DFT results

* SnMoS4 (space group Amm2): r2SCAN+D3(BJ) lowest optical phonon at the zone centre (negative if imaginary) 27.79 cm⁻¹
* CoGeMn₂ (space group F-43m), -0.75% uniaxial strain along [001]: DFT (PBEsol) (remark: doubtful) theoretical band gap 0.00 eV
* P₂ScTi (space group I4₁/amd), on the lattice of ScHfP2: r2SCAN+SOC density of states within about 0.2 eV of the Fermi level 0.491 states/eV per atom
* Ba2Cu2STe2 (space group C2/m): DFT (r2SCAN) electron effective mass 0.50 electron masses
* F₄HgSr (space group P4/mmm): BLYP (remark: without LO-TO splitting) highest zone-center phonon 371 cm⁻¹
* Al₄P₃Sb (space group I-42m), on the lattice of Ga4P3Sb: hybrid DFT (HSE06) theoretical smallest direct gap 1.815 eV
* AuBO₂ (space group C2/c): rVV10 electron effective mass 0.73 electron masses
* ClHTeZr (space group R3m): HSE06+D3 (remark: without LO-TO splitting) highest zone-center phonon 1186 cm⁻¹
* Cr6AlGe (space group Pm-3), on the lattice of Mo6AlGe: DFT (r2SCAN) lowest optical phonon at the zone centre (negative if imaginary) 105.5 cm⁻¹
* CoRuTa (space group P6₃/mmc): DFT (PBEsol) volume 13.4 Å³ per atom
* GeSnTe₄ (space group P-42c): DFT (PBEsol) volume 34.2 Å³ per atom
* Ag₂BiIn (space group Pmmn): hybrid DFT (HSE06) density of states within about 0.2 eV of the Fermi level 0.336 states/eV per atom
* Ca₃Fe₂O₉Pb (space group P-3m1): HSE12s (remark: doubtful: it relaxed to a cell whose proportions differ from the given one's by over 8%) density of states within about 0.4 eV of the Fermi level 0.073 states/eV per atom, spin polarisation near the Fermi level 99.74 %, largest spin moment on one atom 3.808 μB
* Ca₄Po₃Te (space group Pm-3m), +3.6% biaxial strain in the (001) plane, other dimensions held: DFT (r2SCAN) energy relative to the unstrained cell 23.40 meV/atom, mean in-plane stress, positive in tension 2.739 GPa
* ScLiS2 (space group R-3m): optB86b-vdW formation energy -1.74 eV per atom
* BaCo2SbAs (space group I4mm): PET-OMat-S (machine-learned potential) elastic constant C44 43.48 GPa, Poisson's ratio (Hill average) 0.275, longitudinal speed of sound in a polycrystal 3.713 km/s, transverse speed of sound in a polycrystal 2.070 km/s, elastic Debye temperature 245.7 K
* CoNiW2Sb4 (space group P-3m1): DFT (r2SCAN) (remark: without LO-TO splitting) highest zone-center phonon 240 cm⁻¹
* C₄CdHgN₄SSe₃ (space group P1): DFT (PBEsol) lowest optical phonon at the zone centre (negative if imaginary) 34.97 cm⁻¹
* SrZn2P2 (space group P-3m1): DFT (r2SCAN) volume 20.5 Å³ per atom
* CaPt₂Y (space group P4/mmm), -1.5% uniaxial strain along [001]: DFT (LDA) volume 19.8 Å³ per atom
* O₂Si (space group I-4): DFT (r2SCAN) lattice constant a 8.739 Å, lattice constant c 5.005 Å, density 2.088 g/cm³; vs experiment: O2Si (amorphous, fused quartz): density 2200 kg/m³ (298 K)
* SSe₂Zn₃ (space group P3m1): DFT (r2SCAN) lattice constant a 3.941 Å, lattice constant c 9.654 Å, density 4.938 g/cm³, mean distance to the nearest neighbour 2.390 Å
* Br₂NbS₂ (space group P-1): rVV10 (remark: without LO-TO splitting) highest zone-center phonon 554 cm⁻¹
* Be₂CaN₂ (space group I4/mcm): DFT (PBEsol) bulk modulus 118 GPa